{"compound": "orthorhombic GaSbO4 (gallium antimonate)", "space_group": "Cmmm, no. 65", "method": "r2SCAN meta-GGA", "shortest Sb–O bond length [angstrom]": 1.96, "shortest Ga–O bond length [angstrom]": 1.97}
{"compound": "HgGeSe", "space_group": "P21/m", "method": "r2SCAN+rVV10", "shortest Ge–Se bond length [angstrom]": 2.61, "shortest Hg–Ge bond length [angstrom]": 2.89}
{"compound": "cubic Ba2YAuO6", "space_group": "Fm-3m, no. 225", "method": "r2SCAN meta-GGA", "shortest Au–O bond length [angstrom]": 2.00, "shortest Y–O bond length [angstrom]": 2.20, "shortest Ba–O bond length [angstrom]": 2.97}
{"compound": "orthorhombic CuPtRhS4", "space_group": "Imma, no. 74", "method": "r2SCAN meta-GGA", "shortest Cu–S bond length [angstrom]": 2.29, "shortest Rh–S bond length [angstrom]": 2.37, "shortest Pt–S bond length [angstrom]": 2.39}
{"compound": "tetragonal PtAlO4", "space_group": "I41md, no. 109", "method": "r2SCAN meta-GGA", "shortest Al–O bond length [angstrom]": 1.86, "shortest Pt–O bond length [angstrom]": 1.94}
{"compound": "rhombohedral Sb2SeS2", "space_group": "R-3m, no. 166", "method": "r2SCAN+rVV10", "shortest Sb–S bond length [angstrom]": 2.67, "shortest Sb–Se bond length [angstrom]": 2.98}
{"compound": "tetragonal Sr2TcO4", "space_group": "I4/mmm, no. 139", "method": "r2SCAN meta-GGA", "shortest Tc–O bond length [angstrom]": 1.96, "shortest Sr–O bond length [angstrom]": 2.43}
{"compound": "orthorhombic Li2HgPb5", "space_group": "Cmcm, no. 63", "method": "r2SCAN meta-GGA", "shortest Li–Hg bond length [angstrom]": 2.86, "shortest Hg–Pb bond length [angstrom]": 3.10, "shortest Li–Pb bond length [angstrom]": 3.13}
{"compound": "rhombohedral BaMnF6", "space_group": "R-3m, no. 166", "method": "r2SCAN+U", "shortest Mn–F bond length [angstrom]": 1.81, "shortest Ba–F bond length [angstrom]": 2.79}
{"compound": "monoclinic Sb3O2F5", "space_group": "P2/c, no. 13", "method": "r2SCAN+rVV10", "shortest Sb–F bond length [angstrom]": 1.95, "shortest Sb–O bond length [angstrom]": 1.97}
{"compound": "orthorhombic Sr3AlAs3", "space_group": "Cmce, no. 64", "method": "r2SCAN+rVV10", "shortest Al–As bond length [angstrom]": 2.47, "shortest Sr–As bond length [angstrom]": 3.11}
{"compound": "δ′-SrSiO3", "space_group": "P21/c", "method": "r2SCAN meta-GGA", "shortest Si–O bond length [angstrom]": 1.59, "shortest Sr–O bond length [angstrom]": 2.44}
{"compound": "rhombohedral K3CuS2", "space_group": "R-3c, no. 167", "method": "r2SCAN+rVV10", "shortest Cu–S bond length [angstrom]": 2.12, "shortest K–S bond length [angstrom]": 3.18}
{"compound": "monoclinic Ba2LaTaO6", "space_group": "P21/c, no. 14", "method": "r2SCAN meta-GGA", "shortest Ta–O bond length [angstrom]": 2.00, "shortest La–O bond length [angstrom]": 2.39, "shortest Ba–O bond length [angstrom]": 2.70}
{"compound": "monoclinic AgS2O6F2 (silver(II) fluorosulfate)", "space_group": "P21/c, no. 14", "method": "r2SCAN meta-GGA", "shortest S–O bond length [angstrom]": 1.43, "shortest S–F bond length [angstrom]": 1.56, "shortest Ag–O bond length [angstrom]": 2.16}
{"compound": "tetragonal In2Te2Se", "space_group": "I41md, no. 109", "method": "r2SCAN+rVV10", "shortest In–Se bond length [angstrom]": 2.55, "shortest In–Te bond length [angstrom]": 2.80}
{"compound": "VS3", "space_group": "P21/m", "method": "r2SCAN+rVV10", "d_NN(S–S) [angstrom]": 1.99, "shortest V–S bond length [angstrom]": 2.40}
{"compound": "orthorhombic CsLi2BS3", "space_group": "Pnma, no. 62", "method": "r2SCAN meta-GGA", "shortest B–S bond length [angstrom]": 1.82, "shortest Li–S bond length [angstrom]": 2.38, "shortest Cs–S bond length [angstrom]": 3.52}
{"compound": "tetragonal SrSnTe2", "space_group": "P4/mmm, no. 123", "method": "r2SCAN+rVV10", "shortest Sn–Te bond length [angstrom]": 3.26, "shortest Sr–Te bond length [angstrom]": 3.26}
{"compound": "cubic Mg6PdO8", "space_group": "Fm-3m, no. 225", "method": "r2SCAN meta-GGA", "shortest Pd–O bond length [angstrom]": 2.00, "shortest Mg–O bond length [angstrom]": 2.11}
{"compound": "tetragonal K2MgH4", "space_group": "I4/mmm, no. 139", "method": "r2SCAN meta-GGA", "shortest Mg–H bond length [angstrom]": 2.00, "shortest K–H bond length [angstrom]": 2.80}
{"compound": "tetragonal zirconium dihydride", "method": "r2SCAN meta-GGA", "shortest Zr–H bond length [angstrom]": 2.08}
{"compound": "6H-zinc(II) selenide", "method": "r2SCAN meta-GGA", "shortest Zn–Se bond length [angstrom]": 2.45}
{"compound": "orthorhombic LiTaO3 (lithium tantalate)", "space_group": "Pnma, no. 62", "method": "r2SCAN meta-GGA", "shortest Ta–O bond length [angstrom]": 1.91, "shortest Li–O bond length [angstrom]": 1.93}
{"compound": "orthorhombic Mo2C (dimolybdenum carbide)", "space_group": "Pbcn, no. 60", "method": "r2SCAN meta-GGA", "shortest Mo–C bond length [angstrom]": 2.09}
{"compound": "monoclinic ZnSnO2", "space_group": "C2/m, no. 12", "method": "r2SCAN meta-GGA", "shortest Zn–O bond length [angstrom]": 1.93, "shortest Sn–O bond length [angstrom]": 2.11}
{"compound": "aluminate sodalite Cd4Al6O12S", "method": "r2SCAN meta-GGA", "shortest Al–O bond length [angstrom]": 1.75, "shortest Cd–O bond length [angstrom]": 2.20, "shortest Cd–S bond length [angstrom]": 2.54}
{"compound": "orthorhombic Hg4TeSe3", "space_group": "Pmn21, no. 31", "method": "r2SCAN+rVV10", "shortest Hg–Se bond length [angstrom]": 2.66, "shortest Hg–Te bond length [angstrom]": 2.80}
{"compound": "Mg3HgS4", "space_group": "P-43m", "method": "r2SCAN meta-GGA", "shortest Mg–S bond length [angstrom]": 2.45, "shortest Hg–S bond length [angstrom]": 2.57}
{"compound": "orthorhombic Ag2MgInF7", "space_group": "Imma, no. 74", "method": "r2SCAN meta-GGA", "shortest Mg–F bond length [angstrom]": 1.93, "shortest In–F bond length [angstrom]": 2.07, "shortest Ag–F bond length [angstrom]": 2.36}
{"compound": "rhombohedral MnGe2Se4", "space_group": "R-3m, no. 166", "method": "r2SCAN+rVV10", "shortest Ge–Se bond length [angstrom]": 2.55, "shortest Mn–Se bond length [angstrom]": 2.58}
{"compound": "tetragonal ThNBr (thorium nitride bromide)", "space_group": "P4/nmm, no. 129", "method": "r2SCAN+rVV10", "shortest Th–N bond length [angstrom]": 2.35, "shortest Th–Br bond length [angstrom]": 3.32}